Sn2PbSeTe2 (P3m1, No. 156), (11-20) facet, 6.6-Å-thick slab | HSE06@PBE | electron affinity (EA): 3.91 eV
hexagonal diamond (carbon), (10-11) facet, H-terminated 8.7 Å slab | WC | electron affinity (EA): 0.77 eV
magnesium sulfide (MgS) (P63mc, No. 186), (10-10) facet, 10.5-Å-thick slab | r2SCAN | electron affinity (EA): 3.72 eV
InAlPAs (R3m), (11-20) surface, 8.2 Å film | PBE | electron affinity (EA): 4.12 eV
thortveitite-type cadmium pyrovanadate, (110) facet, 5.4-Å-thick slab | PBEsol | electron affinity (EA): 4.76 eV
Cu2SnS3 (Cc), (010) surface, 17.2 Å film | PBEsol | electron affinity (EA): 4.92 eV
stannous fluoride (SnF2) (Fm-3m, No. 225), (111) facet, 16.7-Å-thick slab | LDA | electron affinity (EA): 2.60 eV
ZrSiO4 (F-43m), (110) surface, 11.7 Å film | PW91 | electron affinity (EA): 4.53 eV
InGa2Al2P5 (Imm2), (100) surface, 5.9 Å film | PBEsol | electron affinity (EA): 5.11 eV
arsenic selenide (As2Se3), neutral arsenic-on-selenium antisite defect (AsSe) (site 1 of 2) in a sheet, calculated in a cell of 30 atoms | HSE06@PBE | electron affinity (EA): 4.52 eV
ε-GaTe (P-6m2), sheet, 3 layers | HSE06@PBE | electron affinity (EA): 3.86 eV
zinc-blende cadmium sulphide (F-43m, No. 216), (110) facet, 6.2-Å-thick slab | HSE06@PBE | electron affinity (EA): 3.90 eV; vs measured: CdS (P63mc): electron affinity 4.5 eV (n-type)
monoclinic zirconium dioxide, (001) facet, 10.4-Å-thick slab | HSE06@PBE | electron affinity (EA): 2.78 eV; vs measured: ZrO2 (phase not stated): electron affinity 2.4 eV
tetragonal hafnia, (100) facet, 19.5-Å-thick slab | r2SCAN | electron affinity (EA): 1.59 eV; vs measured: HfO2 (phase not stated): electron affinity 2.7 eV
CdZnS2 (R3m), (11-20) surface, 5.9 Å film | HSE06 | electron affinity (EA): 3.41 eV
zinc-blende cadmium telluride, (110) facet, 4.5-Å-thick slab | HSE06 | electron affinity (EA): 2.99 eV; vs measured: CdTe (zinc blende, F-43m): electron affinity 4.28 eV (300 K)
LaYO3 (P21/m), (010) surface, 3.8 Å film | LDA | electron affinity (EA): 1.82 eV
indium monosulfide (InS) (P63/mmc, No. 194), two-dimensional crystal, 2 layers thick | LDA | electron affinity (EA): 4.86 eV
W2MoS3Se3 (Cm, No. 8), two-dimensional crystal, 2 layers thick | PBE+D3(BJ) (remark: doubtful) | electron affinity (EA): 4.19 eV
InGaMgO4 (R3m, No. 160), (11-20) facet, 6.7-Å-thick slab | r2SCAN | electron affinity (EA): 3.94 eV
InGa2Al2As5 (Cm), (010) surface, 6.2 Å film | PBE | electron affinity (EA): 4.70 eV
zinc silicon phosphide (ZnSiP2) (P3m1, No. 156), (11-20) facet, 7.5-Å-thick slab | PBEsol | electron affinity (EA): 4.71 eV
potassium chloride (KCl), slab cut parallel to the (001) plane, thickness t ≈ 12 Å | LDA | electron affinity (EA): 1.59 eV
lithium scandate (LiScO2) (P41212, No. 92), (001) facet, 4.9-Å-thick slab | rSCAN | electron affinity (EA): 1.48 eV